First-principles data

Task: estimate the HSE06+SOC result for electron carriers in ordered Sr<sub>0.5</sub>Ca<sub>0.5</sub>P [P-62m].
Answer: Seebeck coefficient α for a doping density of 1e+18/cm³ at 900 K -701 μV K⁻¹, Seebeck coefficient α for a doping density of 1e+19/cm³ at 900 K -518 μV K⁻¹, Seebeck coefficient α for a doping density of 1e+20/cm³ at 900 K -328 μV K⁻¹ and Seebeck coefficient α for a doping density of 1e+21/cm³ at 900 K -157 μV K⁻¹

Task: estimate the r²SCAN+SOC result for p-type carriers in Ca<sub>6</sub>GeO<sub>8</sub> [Fm-3m].
Answer: Seebeck coefficient α for a doping density of 1e+18/cm³ at 900 K 851 μV K⁻¹, Seebeck coefficient α for a doping density of 1e+19/cm³ at 900 K 652 μV K⁻¹, Seebeck coefficient α for a doping density of 1e+20/cm³ at 900 K 454 μV K⁻¹ and Seebeck coefficient α for a doping density of 1e+21/cm³ at 900 K 255 μV K⁻¹

Task: estimate the r²SCAN+SOC result for electron carriers in AgMnO<sub>4</sub> [P2<sub>1</sub>/c] (remark: The undoped crystal's own electrons and holes change the coefficient by 10 μV/K or more up to 10¹⁸ per cm³ at 600 K and up to 10²⁰ at 900 K, and the second set's often at heavier doping and lower temperature too. Those values, of which some even have their sign reversed, hang on the gap, and on giving electrons and holes the same relaxation time. r2SCAN usually makes a gap too narrow. HSE06 gives these bands a gap of 1.41 eV).
Answer: Seebeck coefficient α for a doping density of 1e+18/cm³ at 900 K 100 μV K⁻¹, Seebeck coefficient α for a doping density of 1e+19/cm³ at 900 K -60 μV K⁻¹, Seebeck coefficient α for a doping density of 1e+20/cm³ at 900 K -374 μV K⁻¹ and Seebeck coefficient α for a doping density of 1e+21/cm³ at 900 K -208 μV K⁻¹

Task: estimate the HSE06+SOC result for p-type carriers in CuZnGaSe<sub>3</sub> [Cm].
Answer: Seebeck coefficient α for a doping density of 1e+18/cm³ at 900 K 651 μV K⁻¹, Seebeck coefficient α for a doping density of 1e+19/cm³ at 900 K 456 μV K⁻¹, Seebeck coefficient α for a doping density of 1e+20/cm³ at 900 K 261 μV K⁻¹ and Seebeck coefficient α for a doping density of 1e+21/cm³ at 900 K 93 μV K⁻¹

Q: What does HSE06+SOC give for electron carriers in Sr<sub>5</sub>Ta<sub>4</sub>O<sub>15</sub> [P-3m1]?
A: The Seebeck coefficient α for a doping density of 1e+18/cm³ at 900 K is -709 μV K⁻¹, the Seebeck coefficient α for a doping density of 1e+19/cm³ at 900 K is -511 μV K⁻¹, the Seebeck coefficient α for a doping density of 1e+20/cm³ at 900 K is -318 μV K⁻¹ and the Seebeck coefficient α for a doping density of 1e+21/cm³ at 900 K is -154 μV K⁻¹.

Q: What does HSE06+SOC give for p-type carriers in Ba<sub>2</sub>LaSbO<sub>6</sub> [R-3]?
A: The Seebeck coefficient α for a doping density of 1e+18/cm³ at 900 K is 884 μV K⁻¹, the Seebeck coefficient α for a doping density of 1e+19/cm³ at 900 K is 685 μV K⁻¹, the Seebeck coefficient α for a doping density of 1e+20/cm³ at 900 K is 487 μV K⁻¹ and the Seebeck coefficient α for a doping density of 1e+21/cm³ at 900 K is 290 μV K⁻¹.

Task: estimate the r²SCAN+SOC result for p-type carriers in HgIn<sub>2</sub>S<sub>4</sub> thiospinel (remark: The undoped crystal's own electrons and holes change the coefficient by 10 μV/K or more up to 10¹⁹ per cm³ at 900 K, and the second set's often at heavier doping and lower temperature too. Those values hang on the gap, and on giving electrons and holes the same relaxation time. r2SCAN usually makes a gap too narrow. HSE06 gives these bands a gap of 1.42 eV).
Answer: Seebeck coefficient α for a doping density of 1e+18/cm³ at 900 K 114 μV K⁻¹, Seebeck coefficient α for a doping density of 1e+19/cm³ at 900 K 600 μV K⁻¹, Seebeck coefficient α for a doping density of 1e+20/cm³ at 900 K 417 μV K⁻¹ and Seebeck coefficient α for a doping density of 1e+21/cm³ at 900 K 220 μV K⁻¹

Task: estimate the r²SCAN+SOC result for p-type carriers in TlAlMo<sub>2</sub>O<sub>8</sub> [P-3m1].
Answer: Seebeck coefficient α for a doping density of 1e+18/cm³ at 900 K 867 μV K⁻¹, Seebeck coefficient α for a doping density of 1e+19/cm³ at 900 K 669 μV K⁻¹, Seebeck coefficient α for a doping density of 1e+20/cm³ at 900 K 471 μV K⁻¹ and Seebeck coefficient α for a doping density of 1e+21/cm³ at 900 K 276 μV K⁻¹

Q: What does r²SCAN+SOC give for p-type carriers in K<sub>2</sub>AgNbS<sub>4</sub> [Fddd]?
A: The Seebeck coefficient α for a doping density of 1e+18/cm³ at 900 K is 764 μV K⁻¹, the Seebeck coefficient α for a doping density of 1e+19/cm³ at 900 K is 566 μV K⁻¹, the Seebeck coefficient α for a doping density of 1e+20/cm³ at 900 K is 368 μV K⁻¹ and the Seebeck coefficient α for a doping density of 1e+21/cm³ at 900 K is 181 μV K⁻¹.

Q: What does r²SCAN+SOC give for electron carriers in Tl<sub>3</sub>VSe<sub>4</sub> [I-43m]?
A: The Seebeck coefficient α for a doping density of 1e+18/cm³ at 900 K is -822 μV K⁻¹, the Seebeck coefficient α for a doping density of 1e+19/cm³ at 900 K is -626 μV K⁻¹, the Seebeck coefficient α for a doping density of 1e+20/cm³ at 900 K is -428 μV K⁻¹ and the Seebeck coefficient α for a doping density of 1e+21/cm³ at 900 K is -230 μV K⁻¹.

Task: estimate the r²SCAN+SOC result for electron carriers in walstromite (BaCa<sub>2</sub>Si<sub>3</sub>O<sub>9</sub>).
Answer: Seebeck coefficient α for a doping density of 1e+18/cm³ at 900 K -536 μV K⁻¹, Seebeck coefficient α for a doping density of 1e+19/cm³ at 900 K -339 μV K⁻¹ and Seebeck coefficient α for a doping density of 1e+20/cm³ at 900 K -157 μV K⁻¹

Task: estimate the r²SCAN+SOC result for p-type carriers in Sr<sub>4</sub>ZnRe<sub>2</sub>O<sub>12</sub> [R-3m].
Answer: Seebeck coefficient α for a doping density of 1e+18/cm³ at 900 K 842 μV K⁻¹, Seebeck coefficient α for a doping density of 1e+19/cm³ at 900 K 644 μV K⁻¹, Seebeck coefficient α for a doping density of 1e+20/cm³ at 900 K 445 μV K⁻¹ and Seebeck coefficient α for a doping density of 1e+21/cm³ at 900 K 246 μV K⁻¹